Computed values

gaseous CHF2I (name: difluoroiodomethane) was studied in ωB97M-V//ωB97X-D3(BJ), where its I 5p share of the extra electron's orbital in the fragmented anion equals 95 % and its root-mean-square radius of the extra electron's orbital in the fragmented anion equals 1.7 Å.